Calculated properties

Li$_2$CdI$_4$ [I$\bar{4}$] | r2SCAN+rVV10 | Li RMS displacement per axis at 0 K: 0.102 angstrom | Cd RMS displacement per axis at 0 K: 0.052 angstrom | I RMS displacement per axis at 0 K: 0.053 angstrom
LaFeSi$_2$ [Cmcm] | DFT (r2SCAN) | La RMS displacement per axis at 0 K: 0.033 angstrom | Fe RMS displacement per axis at 0 K: 0.043 angstrom | Si RMS displacement per axis at 0 K: 0.051 angstrom
magnesium manganese(III) oxide [Imma] | r2SCAN+U | Mg RMS displacement per axis at 0 K: 0.048 angstrom | Mn RMS displacement per axis at 0 K: 0.038 angstrom | O RMS displacement per axis at 0 K: 0.052 angstrom
stenonite (Sr$_2$Al(CO$_3$)F$_5$) | DFT (r2SCAN) | Sr RMS displacement per axis at 0 K: 0.041 angstrom | Al RMS displacement per axis at 0 K: 0.045 angstrom | C RMS displacement per axis at 0 K: 0.052 angstrom | O RMS displacement per axis at 0 K: 0.062 angstrom | F RMS displacement per axis at 0 K: 0.064 angstrom
CuMg14AlO16 [P4/mmm] | DFT (r2SCAN) | Cu RMS displacement per axis at 0 K: 0.049 angstrom | Mg RMS displacement per axis at 0 K: 0.048 angstrom | Al RMS displacement per axis at 0 K: 0.047 angstrom | O RMS displacement per axis at 0 K: 0.051 angstrom
Na$_2$Al(OH)$_4$Cl [P4/nmm] | DFT (r2SCAN) | Na RMS displacement per axis at 0 K: 0.071 angstrom | Al RMS displacement per axis at 0 K: 0.052 angstrom | O RMS displacement per axis at 0 K: 0.068 angstrom | H RMS displacement per axis at 0 K: 0.147 angstrom | Cl RMS displacement per axis at 0 K: 0.064 angstrom
double perovskite La$_2$MgPtO$_6$ | DFT (r2SCAN) | La RMS displacement per axis at 0 K: 0.033 angstrom | Mg RMS displacement per axis at 0 K: 0.047 angstrom | Pt RMS displacement per axis at 0 K: 0.025 angstrom | O RMS displacement per axis at 0 K: 0.057 angstrom
MgAu$_2$F$_8$ [P2$_1$/c] | DFT (r2SCAN) | Mg RMS displacement per axis at 0 K: 0.054 angstrom | Au RMS displacement per axis at 0 K: 0.035 angstrom | F RMS displacement per axis at 0 K: 0.067 angstrom
lithium nitridovanadate [P4$_2$/nmc] | DFT (r2SCAN) | Li RMS displacement per axis at 0 K: 0.081 angstrom | V RMS displacement per axis at 0 K: 0.035 angstrom | N RMS displacement per axis at 0 K: 0.055 angstrom
SrPb2O2Se [P21/m] | DFT (r2SCAN) | Sr RMS displacement per axis at 0 K: 0.044 angstrom | Pb RMS displacement per axis at 0 K: 0.037 angstrom | O RMS displacement per axis at 0 K: 0.060 angstrom | Se RMS displacement per axis at 0 K: 0.054 angstrom
AgZnIrF$_6$ [P$\bar{3}$1c] | DFT (r2SCAN) | Ag RMS displacement per axis at 0 K: 0.046 angstrom | Zn RMS displacement per axis at 0 K: 0.047 angstrom | Ir RMS displacement per axis at 0 K: 0.034 angstrom | F RMS displacement per axis at 0 K: 0.067 angstrom
CdP2O6 [C2/c] | DFT (r2SCAN) | Cd RMS displacement per axis at 0 K: 0.039 angstrom | P RMS displacement per axis at 0 K: 0.043 angstrom | O RMS displacement per axis at 0 K: 0.064 angstrom
Y$_2$RuO$_6$ [P2$_1$/c] | DFT (r2SCAN) | Y RMS displacement per axis at 0 K: 0.039 angstrom | Ru RMS displacement per axis at 0 K: 0.033 angstrom | O RMS displacement per axis at 0 K: 0.057 angstrom
CoGe2 [Cmce] | DFT (r2SCAN) | Co RMS displacement per axis at 0 K: 0.040 angstrom | Ge RMS displacement per axis at 0 K: 0.039 angstrom
RbAgO [I4/mmm] | DFT (r2SCAN) | Rb RMS displacement per axis at 0 K: 0.052 angstrom | Ag RMS displacement per axis at 0 K: 0.046 angstrom | O RMS displacement per axis at 0 K: 0.065 angstrom
Hf$_5$Si$_3$ [P6$_3$/mcm] | DFT (r2SCAN) | Hf RMS displacement per axis at 0 K: 0.029 angstrom | Si RMS displacement per axis at 0 K: 0.046 angstrom
K$_3$SbSe$_3$ [P2$_1$3] | r2SCAN+rVV10 | K RMS displacement per axis at 0 K: 0.067 angstrom | Sb RMS displacement per axis at 0 K: 0.045 angstrom | Se RMS displacement per axis at 0 K: 0.052 angstrom
SrCa$_5$O$_6$ [C2/m] | DFT (r2SCAN) | Sr RMS displacement per axis at 0 K: 0.037 angstrom | Ca RMS displacement per axis at 0 K: 0.045 angstrom | O RMS displacement per axis at 0 K: 0.058 angstrom
Zn$_2$(TeO$_3$)F$_2$ [Pnma] | DFT (r2SCAN) | Zn RMS displacement per axis at 0 K: 0.042 angstrom | Te RMS displacement per axis at 0 K: 0.033 angstrom | O RMS displacement per axis at 0 K: 0.059 angstrom | F RMS displacement per axis at 0 K: 0.064 angstrom
Li$_2$Sr$_6$Cr$_2$ON$_8$ [P$\bar{1}$] | DFT (r2SCAN) | Li RMS displacement per axis at 0 K: 0.078 angstrom | Sr RMS displacement per axis at 0 K: 0.041 angstrom | Cr RMS displacement per axis at 0 K: 0.036 angstrom | O RMS displacement per axis at 0 K: 0.068 angstrom | N RMS displacement per axis at 0 K: 0.059 angstrom
laurite (ruthenium disulphide) | DFT (r2SCAN) | Ru RMS displacement per axis at 0 K: 0.029 angstrom | S RMS displacement per axis at 0 K: 0.041 angstrom
Tb$_2$SiO$_4$Se [Pbcm] | DFT (r2SCAN) | Tb RMS displacement per axis at 0 K: 0.032 angstrom | Si RMS displacement per axis at 0 K: 0.039 angstrom | O RMS displacement per axis at 0 K: 0.053 angstrom | Se RMS displacement per axis at 0 K: 0.042 angstrom
Ba$_3$Si$_6$O$_9$N$_4$ [P3] | DFT (r2SCAN) | Ba RMS displacement per axis at 0 K: 0.038 angstrom | Si RMS displacement per axis at 0 K: 0.040 angstrom | O RMS displacement per axis at 0 K: 0.059 angstrom | N RMS displacement per axis at 0 K: 0.052 angstrom
Cd2OTe [I-42d] | DFT (r2SCAN) | Cd RMS displacement per axis at 0 K: 0.046 angstrom | O RMS displacement per axis at 0 K: 0.059 angstrom | Te RMS displacement per axis at 0 K: 0.042 angstrom
TaRh$_2$ [Pnma] | DFT (r2SCAN) | Ta RMS displacement per axis at 0 K: 0.029 angstrom | Rh RMS displacement per axis at 0 K: 0.035 angstrom
InSbTe$_2$ [R3m] | r2SCAN+rVV10 | In RMS displacement per axis at 0 K: 0.054 angstrom | Sb RMS displacement per axis at 0 K: 0.045 angstrom | Te RMS displacement per axis at 0 K: 0.044 angstrom
K$_2$FeF$_5$ [Pnma] | r2SCAN+U | K RMS displacement per axis at 0 K: 0.063 angstrom | Fe RMS displacement per axis at 0 K: 0.042 angstrom | F RMS displacement per axis at 0 K: 0.072 angstrom
magnesium pyrovanadate [P$\bar{1}$] | DFT (r2SCAN) | Mg RMS displacement per axis at 0 K: 0.053 angstrom | V RMS displacement per axis at 0 K: 0.039 angstrom | O RMS displacement per axis at 0 K: 0.061 angstrom
Ag$_2$CuFeF$_7$ [C2/c] | r2SCAN+U | Ag RMS displacement per axis at 0 K: 0.052 angstrom | Cu RMS displacement per axis at 0 K: 0.045 angstrom | Fe RMS displacement per axis at 0 K: 0.041 angstrom | F RMS displacement per axis at 0 K: 0.071 angstrom
KHoMo2O8 [Pbcn] | DFT (r2SCAN) | K RMS displacement per axis at 0 K: 0.065 angstrom | Ho RMS displacement per axis at 0 K: 0.033 angstrom | Mo RMS displacement per axis at 0 K: 0.037 angstrom | O RMS displacement per axis at 0 K: 0.062 angstrom
HfO2 [Pbca] | DFT (r2SCAN) | Hf RMS displacement per axis at 0 K: 0.026 angstrom | O RMS displacement per axis at 0 K: 0.052 angstrom
K$_3$MnCrO$_8$ [R3m] | DFT (r2SCAN) | K RMS displacement per axis at 0 K: 0.065 angstrom | Mn RMS displacement per axis at 0 K: 0.047 angstrom | Cr RMS displacement per axis at 0 K: 0.045 angstrom | O RMS displacement per axis at 0 K: 0.076 angstrom